an uncharged 180° domain wall in a CuInP2S6-type monolayer of CuInP2S6 (at +4% biaxial strain, started between two rows of mobile ions, two walls per 4 cells) was studied in r2SCAN+rVV10 (remark: not checked against measurements; the wall may be at a saddle, and functionals differ widely), where its domain wall energy (negative if stripe domains are favored) equals -21.54 meV/Å, its wall width (from the steepest gradient between rows) equals 5.5 Å and its polar displacement ratio u_max/u_0 (peak between walls over uniform layer) equals 1.03.

an uncharged 180° domain wall in an SnS-type monolayer of SnSe (at +4% strain along the armchair axis with the other axis held, started on a row with an upper metal, two walls per 10 cells) was studied in DFT (LDA) (remark: not checked against measurements; the walls overlap; the wall may be at a saddle, and functionals differ widely), where its domain wall energy (negative if stripe domains are favored) equals 14.87 meV/Å and its polar displacement ratio u_max/u_0 (peak between walls over uniform layer) equals 0.80.

an uncharged 180° domain wall in a CuInP2S6-type monolayer of CuInP2Se6 (started between two rows of mobile ions, two walls per 2 cells) was studied in r2SCAN+rVV10 (remark: not checked against measurements; the wall may be at a saddle, and functionals differ widely), where its domain wall energy (negative if stripe domains are favored) equals -3.07 meV/Å and its polar displacement ratio u_max/u_0 (peak between walls over uniform layer) equals 1.